Simulation summary

r2SCAN+rVV10 gives the band of the Hf-Cl stretch of Cl bonded to Hf (one mode per cell) at the reacting site after the step MoCl5 → MoCl4* + Cl* on bare monoclinic HfO2(-111) (1.3 nm² cell) (remark: not checked against measurements; the product may have lower forms; less sure, as it couples to atoms that were held) an integrated IR absorption intensity per cell, polarised along the surface normal of 16 km/mol.